Simulation summary

1T-chromium diselenide, -3% biaxial strain in the (0001) plane by rev-vdW-DF2 -> volume 19 Å3/atom